Crystal, Symmetry, Case, Functional, Result
La₂Al₂Br, P6₃/mmc, -, DFT-PBEsol, net magnetization 0.00 μB per atom
CrB-type ZrAl, Cmcm, -, DFT (r2SCAN), "ρ_el-ph (T = 300 K, lowest-resistivity direction) 18.27 μΩ cm; resistivity anisotropy ρ_max/ρ_min 2.56; ρ_ph(77 K) from Ziman's formula with r2SCAN 4.76 μΩ cm; temperature coefficient of the phonon-limited resistivity at 300 K in r2SCAN 0.36 % per K; Drude momentum relaxation time at T = 300 K calculated with r²SCAN 8.2 fs; unscreened plasma frequency ω_p from the r²SCAN functional 4.48 eV"
TlAu(SO₄)₂, C2/m, -, r²SCAN+rVV10, pressure dependence of the mean index of refraction d⟨n⟩/dP 33.70 10⁻³ per GPa; highest photoelastic stress coefficient 48.02 per TPa; maximum acousto-optic figure of merit M_2 for longitudinal waves 94.7 10⁻¹⁵ s³/kg; max. Brillouin FOM (n⁷p²/ρv) 1580.8 10⁻⁹ m² s/kg
HoTl₂In₄, Cmmm, -, DFT (r2SCAN), volume 26.5 Å3/atom
Sb₂Br₃Cl₃, R3, -, PBE+D3, E_form -0.76 eV per atom
Rb2Sr2W3O12, R-3m, -, DFT (r2SCAN), high-frequency dielectric constant ε_∞ 4.00; wavenumber of the lowest optical phonon at the Γ point -22 1/cm; ω_max(Γ) with LO–TO splitting 955 1/cm
CsTaWO₆, Cm, -, DFT (r2SCAN), E_form -2.59 eV per atom
CsCu₃Se₂, P-3m1, element: Cu, "PET-OMAD, harmonic (on a structure that the potential relaxed and DFT didn't)", "minimum optical mode frequency at Γ from a machine-learning force field (MLFF, imaginary modes negative) 54 1/cm; ω_max(Γ) (MLIP, no LO-TO splitting) 337 1/cm; MLIP-predicted frequency of the softest cell-doubling mode (negative for an unstable mode) 22 1/cm; frequency of the most unstable phonon mode with a machine-learned interatomic potential (negative, or 0 if all modes are stable) 0 1/cm; highest phonon frequency from a machine-learned interatomic potential 340 1/cm; average phonon frequency from a machine-learning interatomic potential 125 1/cm"
BaCrH4, P4/mmm, -, DFT (r2SCAN), net magnetization 0.58 μB per atom
RbKTe₂, Pmc2₁, -, hybrid DFT (HSE06), computed bandgap energy 1.57 eV
Sc₃BeAl₃Ge₂, P-62m, -, DFT-PBEsol, Allen–Dynes logarithmic average frequency 25.1 meV; electron–phonon coupling constant times mean square phonon energy 233 meV²
ternary skutterudite Rh2Ge3S3, R-3, -, hybrid DFT (HSE06), computed bandgap energy 1.13 eV
YbMgGe, Pnma, -, "r²SCAN, harmonic", germanium mean force constant ⟨F⟩ calculated with r2SCAN 87 N/m
LaSe₂, P2₁/c, -, r²SCAN+rVV10, "Γ_4ph/Γ_total of heat-carrying phonons at 300 K (r2SCAN, BTE) 6 %; lattice thermal conductivity along the most conductive direction at 300 K (BTE, r2SCAN) 2.71 W/m·K"
Lu₂NiBeB₈, Amm2, -, DFT (r2SCAN), computed bandgap energy 0.00 eV
RbLiGe2I6, R3, -, DFT (r2SCAN), D_calc 4.03 g/cm^3; energy relative to competing phases 45 meV/atom; E_coh 2.53 eV per atom
DyReSi₂, Cmcm, -, DFT (r2SCAN), D_calc 9.44 g/cm^3; energy relative to competing phases 114 meV/atom; DOS at E_F 0.44 per eV per atom
BaCu₆P₂, P4/mmm, -, "phonons alone in r²SCAN, at 300 K", electronic mean free path ℓ at T = 300 K calculated with r²SCAN 10.1 nm
TiCrC₂, R-3m, -, DFT (r2SCAN), computed bandgap energy 0.00 eV
LaNi4Sn, P-6m2, -, DFT-PBEsol, volume 15.8 Å3/atom
H₂SO₄, C2/c, -, r²SCAN+D4, net magnetization 0.00 μB per atom
SbAsI₃Br₃, R3, -, r²SCAN+rVV10, top vibrational frequency ν_max at q = 0 (no LO–TO correction) 215 1/cm; position of the strongest Raman peak between 150 and 450 cm⁻¹ 174 1/cm; Raman efficiency of the most intense line between 150 and 450 cm⁻¹ 6255.9 10⁻⁹ per cm and steradian; Raman efficiency summed over all non-longitudinal modes between 150 and 450 cm⁻¹ 8663.9 10⁻⁹ per cm and steradian; area of the most intense Raman band in the 150–450 cm⁻¹ range as a percentage of the full-spectrum area 40 %
leiteite ZnAs₂O₄, -, -, DFT (r2SCAN), electron density-of-states effective mass 2.89 m_e; minimum directional electron effective mass 0.66 m_e; electron effective mass in the heaviest direction 11.11 m_e; splitting between the lowest and next conduction bands at the conduction band minimum 0.05 eV; hole density-of-states effective mass 5.50 m_e; minimum eigenvalue of the hole effective-mass tensor 2.10 m_e
BaIrGaGe₂, Imm2, -, r²SCAN with spin-orbit coupling, Fermi-surface-averaged spin splitting in r²SCAN 141 meV